Calculated properties

formula; case; theory; remark; result
hydroxylated (0001) surface of α-quartz SiO2 with 9.7 geminal silanol groups nm⁻²; etch step (*O)2SiF2 + HCl(g) → (*O)SiClF2 + *OH (HCl breaking the Si-O back bond), surface unit cell of 1.44 nm²; r2SCAN+rVV10; "this method missed its lab check on barriers; a higher saddle may lie on the way; the saddle covers only a later part of the step"; "activation barrier (from the adsorbed state) 1.66 eV; transition-state energy (relative to the separated reactants) 1.12 eV"
Si(100)-(2×1):H with one H on each dimer atom; "etch step Cl2(g) → Cl (held as an anion, near the surface but with no covalent bond to it) + Cl (on a further Si and a further Si), with the surface's Si-Si parted (the first reaction of Cl2 near the Si-Si back bond of (*Si)2SiCl2; once the site has reacted with 1 HCl), surface unit cell of 1.18 nm²"; r2SCAN+rVV10; "this method missed its lab check on barriers; a lower path may exist; another bond may react more easily"; "activation barrier (from the adsorbed state) 0.39 eV; transition-state energy (relative to the separated reactants) 0.11 eV; reverse barrier 1.49 eV; overall barrier (largest rise from any state to a later one) 0.39 eV"